Computed values

Hg2MgSe3 (Cc) | r²SCANh | calculated smallest direct band-gap energy E_g,dir 1.06 eV | calculated band gap with SOC 0.96 eV | D_calc 6.51 g cm⁻³ | energy relative to competing phases 11 meV atom⁻¹
Al2PSb (I-42d) | HSE06 | calculated smallest direct band-gap energy E_g,dir 1.80 eV | calculated band gap with SOC 1.71 eV | D_calc 3.50 g cm⁻³ | energy relative to competing phases 39 meV atom⁻¹